At the DFT-r2SCAN level, FeTa3N6 (Pnma, No. 62) shows a net spin moment of 0.0 μB/atom.
According to r²SCAN+rVV10, BaGa4C5 (P-1, No. 2) has a net spin moment of 0.0 μB/atom.
According to r²SCAN+rVV10, Cs8Pb7ZnO12 (R3, No. 146) has a net spin moment of 0.0 μB/atom.
According to r²SCAN+rVV10, BiGeNbSe6 (P-1, No. 2) has a net spin moment of 0.0 μB/atom.
According to r²SCAN+rVV10, SrPb2SnTeSe2S (Pmmm, No. 47) has a net spin moment of 0.0 μB/atom.
According to DFT-r2SCAN, SrAgAl (Ima2) has a net spin moment of 0.0 μB/atom.
At the r²SCAN+U level, Ru2VO4F2 (Pnnm, No. 58) shows a net spin moment of 0.0 μB/atom.
According to r²SCAN+rVV10, AgGeSiTe4 (C2, No. 5) has a net spin moment of 0.0 μB/atom.
At the DFT-r2SCAN level, Ru2O3 (R-3c, No. 167) shows a net spin moment of 0.0 μB/atom.
At the DFT-r2SCAN level, BaMnNi2AlAs2 (I4/mmm, No. 139) shows a net spin moment of 0.0 μB/atom.
At the DFT-r2SCAN level, Cu2HfO5 (P21, No. 4) (remark: the magnetic order is undecided) shows a net spin moment of 0.0 μB/atom.
According to DFT-r2SCAN, YAlB4 (P6/mmm) has a net spin moment of 0.0 μB/atom.
According to r²SCAN+U+rVV10, FeZrF7 (P-1, No. 2) has a net spin moment of 0.0 μB/atom.
At the r²SCAN+rVV10 level, ZnTi2GeS6 (Pm, No. 6) shows a net spin moment of 0.0 μB/atom.
At the DFT-r2SCAN level, LuGa3O6 (Pca21, No. 29) shows a net spin moment of 0.0 μB/atom.
According to DFT-r2SCAN, YAl(BO3)2 (P63/m, No. 176) has a net spin moment of 0.0 μB/atom.
At the r²SCAN+rVV10 level, TcCCl7 (Amm2, No. 38) shows a net spin moment of 0.0 μB/atom.
At the r²SCAN+rVV10 level, V2O5 (C2, No. 5) shows a net spin moment of 0.0 μB/atom.
At the DFT-r2SCAN level, Na3Mn2P3 (P-1, No. 2) shows a net spin moment of 0.0 μB/atom.
At the r²SCANh level, GaTi2SbO8 (P2/c) shows a net spin moment of 0.0 μB/atom.
According to DFT-r2SCAN, Ta6Mn23 (Fm-3m) has a net spin moment of 0.9 μB/atom.
According to r²SCAN+rVV10, Ir2SiO7 (P2, No. 3) has a net spin moment of 0.0 μB/atom.
According to DFT-r2SCAN, Cr3Pt4Ga (P4/mmm, No. 123) has a net spin moment of 0.4 μB/atom.
At the DFT-r2SCAN level, Mn2AlO5(OH) (Pmn21) shows a net spin moment of 0.0 μB/atom.
According to r²SCAN+U+rVV10, SnVO2 (Cmcm, No. 63) (remark: the magnetic order is undecided) has a net spin moment of 0.0 μB/atom.
At the r²SCAN+rVV10 level, CuTi2SbO6 (P21/c, No. 14) (remark: the magnetic order is undecided) shows a net spin moment of 0.0 μB/atom.
According to DFT-r2SCAN, ZrGaSi2 (P-1, No. 2) has a net spin moment of 0.0 μB/atom.
At the DFT-r2SCAN level, Co3Al (P4/mmm, No. 123) shows a net spin moment of 1.2 μB/atom.
At the DFT-r2SCAN level, ZnScN (Amm2, No. 38) shows a net spin moment of 0.0 μB/atom.
At the DFT-r2SCAN level, RaAg2Au4 (I4/mmm, No. 139) shows a net spin moment of 0.0 μB/atom.
At the DFT-r2SCAN level, Ba10Ni5O17 (Immm, No. 71) (remark: the magnetic order is undecided) shows a net spin moment of 0.0 μB/atom.
At the r²SCAN+rVV10 level, Ru2P2Se (P-3m1, No. 164) shows a net spin moment of 0.0 μB/atom.